DFT results

Within r²SCAN+rVV10, a C atom (bonded to 3 H and O) of intact adsorbed SiMe3(OMe) on dehydrated a-SiO$_2$ (strained, exposed Si sites, 1.4 free OH nm⁻²) (coverage = 0.69/nm2) (remark: one small patch, and a learned potential made the glass; the surface is metastable, as it has a lower form) is found to have a d$_{min}$(C–H) of 1.08 Å, a longest C-H bond distance of 1.09 Å, a bond length d(C-O) of 1.47 Å and a height h above the top non-H atom of the adsorbate-free slab of 0.7 Å.
Within r²SCAN+rVV10, a C atom (bonded to 3 H and N; C-N 1.45 Å; one of 3 alike) of intact adsorbed Al(NMe2)3 on (2×2)-O/Ru(0001) (0.25 ML, hcp hollow) (coverage = 0.99/nm2) is found to have a d$_{min}$(C–H) of 1.09 Å, a longest C-H bond distance of 1.10 Å and a height h above the top non-H atom of the adsorbate-free slab of 2.8 Å.
Within r²SCAN+rVV10, a C atom (in C2H6N; bonded to 3 H and N; C-N 1.47 Å) of the adsorbed product of the step SiMe3(NMe2) → SiMe3* + NMe2* on clean m-HfO$_2$(-111) (coverage = 0.76/nm2) (remark: the product may have lower forms) is found to have a d$_{min}$(C–H) of 1.08 Å, a longest C-H bond distance of 1.10 Å and a height h above the top non-H atom of the adsorbate-free slab of 1.5 Å.
A C atom (in CH3; bonded to 3 H, and to 3 Mo of the surface) of reacted SiMe2(NMe2)2 (split into C5H15N2Si (on Mo) and CH3 (on Mo)) on pristine Mo(110) (coverage = 0.89/nm2) was studied in r²SCAN+rVV10 (remark: other products may be lower), where its d$_{min}$(C–H) equals 1.10 Å, its longest C-H bond distance equals 1.15 Å, its d$_{min}$(C_ads–Mo_surf) equals 2.36 Å, its max. C-Mo bond length (adsorbate-substrate) equals 2.44 Å and its height h above the top non-H atom of the adsorbate-free slab equals 1.8 Å.